Compound, System, Functional, Remark, "Core-level C 1s binding energy (from the vacuum level of the adsorbate-free surface, calibrated to one measured line) [eV]"
α-cristobalite SiO2(101) with 4.9 single silanols per nm², "C atom (in a molecule with no bond to the surface; bonded to H, 2 C and Co; one of 5 alike) of intact adsorbed CoCp(CO)2, coverage 0.61 per nm²", HSE06 ΔSCF on r²SCAN+rVV10 geometries, "its lab check passed, but had no case like this", 290.92